Task: estimate the r2SCAN ΔSCF on r2SCAN+rVV10 geometries result for a Si atom (in C4H12N2Si; bonded to 2 N, and to 2 Ir of the surface) of reacted SiH2(NMe2)2 (split into C4H12N2Si (on Ir) and 2 × H (on Ir)) on bare Ir(111) (coverage 0.98 per nm²) (remark: not checked against measurements; other products may be lower).
Answer: core-level Si 2p3/2 binding-energy shift (relative to Si bonded to 2 H and 2 N in gaseous SiH2(NMe2)2, after adding the adsorbate-free surface's work function) -0.84 eV, initial-state part of the Si 2p3/2 shift (relative to Si bonded to 2 H and 2 N in gaseous SiH2(NMe2)2, after adding the adsorbate-free surface's work function) 2.21 eV and final-state (screening) part of the Si 2p3/2 shift (relative to Si bonded to 2 H and 2 N in gaseous SiH2(NMe2)2, after adding the adsorbate-free surface's work function) -3.05 eV

Task: estimate the r2SCAN+rVV10 result for tetragonal (P42/nmc) HfO2 with N on 3.12% of the anion sites and F on 3.12% of the anion sites (stress-free, Hf32O60N2F2 cell) (remark: this method missed its lab check; the tetragonal cell is distorted, and is tetragonal only on average).
Answer: total energy relative to the ferroelectric orthorhombic phase (Pca21) 67.1 meV per formula unit

Q: What does RPBE//rev-vdW-DF2 give for the loss of one H atom from adsorbed (CH<sub>3</sub>)<sub>3</sub>CNH<sub>2</sub> to the Mo(110) surface, leaving (CH<sub>3</sub>)<sub>3</sub>CNH* and H*, at a C<sub>6</sub>H<sub>6</sub> precoverage of 1.7 per nm² (slab area 1.75 × 10⁻¹⁴ cm² per cell) (remark: the clean surface's cell may differ in width)?
A: The ΔE<sub>a</sub>,app (covered − clean), with gas-phase reference states is 0.49 eV.

Task: estimate the PBEsol ΔSCF on r2SCAN+rVV10 geometries result for an S atom (bonded to Si and Ge of the surface) of adsorbed atomic S on (2×1)-reconstructed Si<sub>0.5</sub>Ge<sub>0.5</sub>(100) with each dimer atom capped by a single H (coverage 0.82 × 10¹⁴ cm⁻²) (remark: not checked against measurements; one random arrangement of the alloy; a bond of the surface opens).
Answer: S 2p3/2 binding energy shift relative to S bonded to 2 H in gas-phase H<sub>2</sub>S -3.84 eV

Q: What does a mean-field microkinetic model on RPBE//rev-vdW-DF2 (worse than guessing on published processes) give for thermal-mode ALD of Ti<sub>5</sub>Si<sub>3</sub>, step 1 TiF<sub>4</sub>, step 2 SiH<sub>4</sub>, on the Ti<sub>5</sub>Si<sub>3</sub>(0001) growth surface with both Si and Ti in the terminating layer (doses: 10 Pa for 2 s then 100 Pa for 10 s, with 5 s purges) (remark: this model missed its lab check; some by-products' volatility is assumed; self-limited growth)?
A: The net growth per cycle (GPC) of Si at 200 °C is 0.20 atoms/nm² and the net growth per cycle (GPC) of Ti at 200 °C is 0.24 atoms/nm².

Task: estimate the HSE06 ΔSCF on r2SCAN geometries result for an O atom (of a hydroxyl; neighbours Ga at 2.05 Å (which has 5 O), Zn at 2.15 Å (4 O), In at 2.33 Å (5 O); H at 0.972 Å; 0.97 Å from the defect) at interstitial H (charge +1; as a hydroxyl; nearest metals Ga at 2.4 Å, Zn at 2.6 Å, In at 2.7 Å, Ga at 3.2 Å and Zn at 3.3 Å) in low-density a-InGaZnO<sub>4</sub> model with ρ = 4.75 g·cm⁻³ (remark: a learned potential made the glass; includes a lasting rearrangement of the glass; without the cell's charged background, about 0.2 eV higher per unit of positive charge).
Answer: ΔBE(O 1s) relative to the O mean in the defect-free film 1.52 eV

Task: estimate the PBEsol ΔSCF on r2SCAN+rVV10 geometries result for a surface O atom (bonded to 3 Al; 2.4 Å below the adsorbate-free surface's top heavy atom) beside intact adsorbed MgCp2 on amorphous Al2O3 with 7.2 F per nm² (coverage 0.90 per nm²) (remark: its lab check passed, but had no case like this; one small patch, and a learned potential made the glass; the surface is metastable, as it has a lower form; partly dissociated, with a bond stretched by over 18%; a bond of the surface opens).
Answer: E<sub>B</sub>(O 1s) (adsorbate-free surface E<sub>vac</sub> = 0, calibrated to one experimental line) 537.70 eV and O 1s chemical shift referenced to the substrate's own O 1s line -0.04 eV

Q: What does rev-vdW-DF2//r2SCAN+rVV10 give for SiMe3(NMe2) adsorbed on β-Si3N4(0001) with 6.0 Si-H and 6.0 NH per nm² (0.67 intact molecules per nm²) (remark: not checked against measurements)?
A: The ΔE<sub>ads</sub> (negative means binding) is -0.53 eV.

Q: What does GGA-PBEsol give for the band of the O-H stretch of weakly hydrogen-bonded OH bonded to Si (one mode per cell) at the reacting site before the step O-H* + O-Ru(C5H5)* → (O)2Ru* + CpH (earlier: RuCp2 binds at O-H and loses Cp as CpH) on a-SiO<sub>2</sub> (4.1 OH/nm²) (computational cell 1.5 nm² in area) (remark: one small patch, and a learned potential made the glass)?
A: The ⟨d⟩ of the stretching bonds is 0.978 Å.

Q: What does HSE06 hybrid DFT give for a La<sub>Hf</sub> center in m-HfO<sub>2</sub> (charge +2, spin 3/2, about C1 symmetry, nucleus: Hf with 7 O at 2.05 to 2.18 Å, 7.86 Å from the atom with the most spin) (remark: a lower, rearranged state exists; the isotropic part lacks core polarization)?
A: The ¹⁷⁷Hf HFC principal value A<sub>ii</sub> (lowest in magnitude) is -8.04 MHz, the ¹⁷⁷Hf HFC principal value A<sub>ii</sub> (second largest in magnitude) is -8.71 MHz and the ¹⁷⁷Hf A-tensor eigenvalue of largest magnitude is -8.87 MHz.

Q: What does LDA on PBEsol geometries give for random substitution of rhodium by nickel in RhAl (Pm-3m) (defect-to-lattice-site ratio 11.8:100, corresponding to 24% of the rhodium positions)?
A: The DOS at E<sub>F</sub> is 0.45 states/(eV atom).

Task: estimate the transition-state theory on PBEsol with r2SCAN+rVV10's prefactor result for a single adsorbed manganese atom on (0001)-oriented ruthenium strained 3% in biaxial tension (remark: not checked against measurements).
Answer: hop frequency per pathway in the easiest direction at 25 °C 8.9e+07 s⁻¹, hop frequency per pathway in the easiest direction at 100 °C 7e+08 s⁻¹, hop frequency per pathway in the easiest direction at 250 °C 7.3e+09 s⁻¹ and hop frequency per pathway in the easiest direction at 400 °C 2.7e+10 s⁻¹

Task: estimate the HSE06 on r2SCAN geometries result for MgZnO2 (Pmc21) with Al on 6.25% of the Mg sites (1.3×10²¹ cm⁻³) (ordered alloy, periodic array of neutral dopants, at the undoped r2SCAN lattice, no spin-orbit coupling) (remark: this method missed its lab check).
Answer: rigid-band optical effective mass of the undoped host along the a axis at the same electron density 0.480 m₀, optical effective mass along b of the undoped host in the rigid-band approximation at the same electron concentration 0.496 m₀ and rigid-band optical mass m*<sub>opt</sub> along c of the undoped crystal at matched electron density 0.488 m₀

Task: estimate the optB88-vdW//rev-vdW-DF2 result for the reaction Al(acac)Cl* → AlCl* + acac* on Al-terminated NiAl(100) (acac: acetylacetonate) (remark: this method puts whole depositions too far uphill).
Answer: reaction energy relative to isolated adsorbed species, without coadsorbate interactions 0.13 eV

Q: What does LAK on r2SCAN geometries give for diamond:N (Fd-3m host, 3.12% N occupancy of the C sites, 5.5×10²¹ dopants per cm³) (neutral dopants in a periodic supercell, lattice constants fixed at the undoped r2SCAN values, 3m site symmetry, without SOC) (remark: not checked against measurements)?
A: The theoretical E<sub>C</sub> − E<sub>V</sub> of the undoped host is 4.751 eV.

Task: estimate the HSE06 hybrid DFT result for the Mg<sub>Al</sub>-V<sub>N</sub> complex in wurtzite AlN (charge -1, spin 1/2, about Cs symmetry, nucleus: Al with 3 N at 1.90 to 1.94 Å, 3.12 Å from the atom with the most spin, mean of 2 alike) (remark: the isotropic part lacks core polarization).
Answer: smallest-magnitude principal value of the ²⁷Al hyperfine tensor 75.9 MHz, intermediate-magnitude principal component of A(²⁷Al) 79.6 MHz and largest-magnitude principal component of A(²⁷Al) 113 MHz